Crystal & Space group & Case & measured & Method & Remark & Result \\
\hline
Chevrel-phase Mo6LiSe8 & - & under biaxial strain of -4.5% in the (0001) plane, other dimensions fixed & - & GFN1-xTB (tight binding) & - & density of electronic states g(E) within roughly 0.4 eV on either side of the Fermi level 0.659 states/eV per atom; E_strain 29.20 meV per atom; mean in-plane stress σ∥ (positive = tensile) -6.221 GPa \\
α-Bi2Rh & - & - & - & PBEsol & - & density of electronic states g(E) within roughly 0.4 eV on either side of the Fermi level 0.351 states/eV per atom \\
antiperovskite ZnMn3C & Pm-3m, cubic & spin-polarized, FM & ZnMn3C (cubic, Pm-3m): ordered moment = 1.6 μB (for Mn, ferromagnetic cubic phase, between 233 K and 380 K) & PBE & - & density of electronic states g(E) within roughly 0.4 eV on either side of the Fermi level 0.756 states/eV per atom; near-EF spin polarization -34.25 %; max. atomic spin moment ms 2.347 μB \\
E-phase NiTiSi & - & (001) biaxial strain, ε = +3% & - & PW91 & - & density of electronic states g(E) within roughly 0.4 eV on either side of the Fermi level 0.602 states/eV per atom \\
monoclinic Ga4Cr & C2/m, monoclinic & under biaxial strain of +2% in the (001) plane, other dimensions fixed & - & PBE & - & density of electronic states g(E) within roughly 0.4 eV on either side of the Fermi level 0.500 states/eV per atom; max. atomic spin moment ms 2.645 μB; E_strain 5.015 meV per atom; mean in-plane stress σ∥ (positive = tensile) 2.438 GPa \\
orthorhombic Ni8FeMn7 & Fmmm, orthorhombic & uniaxial strain ε = -1% along [100] & - & PBE & - & density of electronic states g(E) within roughly 0.4 eV on either side of the Fermi level 0.805 states/eV per atom; near-EF spin polarization -47.64 %; max. atomic spin moment ms 3.456 μB; E_strain 0.184 meV per atom; σ_uniaxial (tensile > 0) -0.666 GPa \\
V4AlC3 MAX phase & P63/mmc & +4.5% biaxial strain in the (0001) plane, other dimensions held & - & WC & - & density of electronic states g(E) within roughly 0.4 eV on either side of the Fermi level 0.561 states/eV per atom \\
trigonal ReMo2WS8 & P3m1, trigonal & under +1.5% shear between [1-100] and [11-20] & - & PBE+D3(BJ) & - & density of electronic states g(E) within roughly 0.4 eV on either side of the Fermi level 0.257 states/eV per atom; E_strain 0.956 meV per atom; tangential stress 1.178 GPa \\
tetragonal Co4RuSi10 & I4/mmm, tetragonal & (001) biaxial strain, ε = +1% & - & PBE & - & density of electronic states g(E) within roughly 0.4 eV on either side of the Fermi level 0.409 states/eV per atom; E_strain 1.244 meV per atom; mean in-plane stress σ∥ (positive = tensile) 1.496 GPa \\
BaSrCd10 & P6/mmm & - & - & PBEsol & - & density of electronic states g(E) within roughly 0.4 eV on either side of the Fermi level 0.411 states/eV per atom \\
monoclinic Mo5WN6 & C2/m, monoclinic & under +3.38% shear between [100] and [001] & - & PBE & - & density of electronic states g(E) within roughly 0.4 eV on either side of the Fermi level 0.485 states/eV per atom; E_strain 9.540 meV per atom; tangential stress 8.958 GPa \\
monoclinic Cu8Cs3Se6 & C2/m, monoclinic & (001) biaxial strain, ε = -0.5% & - & vdW-DF-cx & doubtful & density of electronic states g(E) within roughly 0.4 eV on either side of the Fermi level 0.237 states/eV per atom \\